Calculated properties

1. PdZrS$_{4}$ (P2/m), +2.4% biaxial strain in the (100) plane: LDA volume 19 Å³ per atom
2. AuNa$_{3}$ (Fm$\bar{3}$m): LDA average DOS within approximately ±0.2 eV of the Fermi level 0.263 states/eV per atom, ⟨v$_{F}$⟩ 8.651 10⁵ m/s, G$_{H}$ 10.67 GPa, Young's modulus E in the Hill approximation 28.54 GPa, second-order elastic constant C$_{11}$ 34.02 GPa, second-order elastic constant C$_{12}$ 26.86 GPa
3. CuNaI$_{2}$ (P4/mmm): PBE mass per unit volume 4.962 g/cm^3, mean NN distance 3.053 Å, cell parameter a 4.318 Å, cell length c 6.109 Å, mean bond length between the I site and its 6 nearest neighbours 3.054 Å
4. Ag2LiScCl6 (Fm-3m): LDA formation energy -1.3 eV atom⁻¹
5. titanium(III) nitride (TiN), -0.8% uniaxial strain along [001]: MEAM (force field) energy relative to the unstrained structure 1.182 meV/atom, uniaxial normal stress (compression negative) -5.015 GPa
6. HfSi$_{2}$O$_{6}$ (C2): r2SCANh calculated bandgap energy 6.6 eV
7. rutile niobium(IV) oxide (P4$_{2}$/mnm): SevenNet-0 (machine-learned potential) G$_{H}$ 68.38 GPa, Young's modulus E in the Hill approximation 186.0 GPa, second-order elastic constant C$_{11}$ 294.8 GPa, second-order elastic constant C$_{12}$ 246.6 GPa, second-order elastic constant C$_{13}$ 162.6 GPa, second-order elastic constant C$_{33}$ 281.9 GPa [experiment: NbO2 (tetragonal, I41/a): shear modulus = 97.7 GPa (298 K, Hill average from single-crystal constants, ultrasonic pulse)]
8. ZnCuS$_{2}$ (P3m1): PBEsol volume 18 Å³ per atom
9. PtIr$_{5}$W$_{6}$ (Pmm2), at 10 GPa: PW91 average DOS within approximately ±0.4 eV of the Fermi level 0.572 states/eV per atom
10. ZrW$_{3}$Se$_{4}$Te$_{4}$ (P3m1): rev-vdW-DF2 mass per unit volume 8.521 g/cm^3, mean NN distance 2.668 Å, cell parameter a 3.475 Å, cell length c 27.37 Å, mean bond length between the Zr site and its 6 nearest neighbours 2.785 Å
11. InGaS2, sheet: SevenNet-0 (machine-learned potential) average two-dimensional elastic modulus E$_{2D}$ 51.40 N/m
12. CaLa2S4 (I-42d), -2% biaxial strain in the (001) plane: vdW-DF2 direction-averaged hole mass m$_{h}$ (harmonic mean) 0.828 mₑ
13. Cd$_{3}$Mg (Pm$\bar{3}$m): PBEsol average DOS within approximately ±0.2 eV of the Fermi level 0.366 states/eV per atom, ⟨v$_{F}$⟩ 12.43 10⁵ m/s, G$_{H}$ 12.30 GPa, Young's modulus E in the Hill approximation 34.44 GPa, second-order elastic constant C$_{11}$ 80.67 GPa, second-order elastic constant C$_{12}$ 45.51 GPa [experiment: Cd3Mg (P63/mmc): shear modulus = 11 GPa (Voigt average from measured stiffnesses)]
14. tetrataenite (FeNi), started as P4/mmm: PET-OMat-S (machine-learned potential) energy relative to the CuPt-type phase -56.36 meV/atom
15. Hf2TiVO8 (Cm), -2.25% uniaxial strain along [001]: LDA+U magnetic moment 0.1 μB per atom
16. ZrTa8AlC6 (P-6m2), -1.6% biaxial strain in the (0001) plane: PBEsol cell parameter a 3.062 Å, cell length c 25.13 Å, mass per unit volume 13.33 g/cm^3, mean NN distance 2.267 Å, minimum distance from Al to its nearest neighbors 2.861 Å, maximum first-shell Al–neighbour separation r$_{max}$ 3.062 Å